Computed values

At the optB88-vdW level, TaPd (space group P4/nmm) shows a density of electronic states g(E) within roughly 0.4 eV on either side of the Fermi level of 0.633 states/eV per atom.
At the optB88-vdW level, HfAgZn (space group P4/nmm) shows a density of electronic states g(E) within roughly 0.4 eV on either side of the Fermi level of 0.560 states/eV per atom.
According to DFT (LDA), a neutral Mg-on-Rh antisite in MgRh2Ga4 (space group P42/mnm) (28-atom cell) has a density of electronic states g(E) within roughly 0.4 eV on either side of the Fermi level of 0.364 states/eV per atom.
At the DFT-PBEsol level, a neutral Ar interstitial in MgMoF6 (space group R-3) (32-atom cell) shows a density of electronic states g(E) within roughly 0.4 eV on either side of the Fermi level of 0.483 states/eV per atom, a spin polarisation near the Fermi level of 100 %, a M$_{tot}$ per cell of 8 μ_B and a maximum local spin moment of 1.230 μ_B.
At the r²SCAN+rVV10 level, a neutral missing nickel atom (v$_\text{Ni}$) in Co$_{5}$Ni$_{2}$Al$_{7}$ (space group P-1) (28-atom supercell) (remark: doubtful) shows a density of electronic states g(E) within roughly 0.4 eV on either side of the Fermi level of 0.328 states/eV per atom, a spin polarisation near the Fermi level of 7.94 %, a M$_{tot}$ per cell of 2.085 μ_B and a maximum local spin moment of 0.974 μ_B.
According to DFT (r2SCAN), FeMo$_{5}$Co (space group Amm2) has a density of electronic states g(E) within roughly 0.4 eV on either side of the Fermi level of 0.740 states/eV per atom, a spin polarisation near the Fermi level of 9.02 % and a maximum local spin moment of 2.873 μ_B.
At the hybrid DFT (HSE06) level, a neutral missing gallium atom (v$_\text{Ga}$) in Ba$_{3}$Ga$_{2}$Si$_{2}$ (space group Immm) (35-atom supercell) shows a density of electronic states g(E) within roughly 0.4 eV on either side of the Fermi level of 0.353 states/eV per atom.
According to HISS, Pb4Se3 (space group C2/m) has a density of electronic states g(E) within roughly 0.4 eV on either side of the Fermi level of 0.290 states/eV per atom.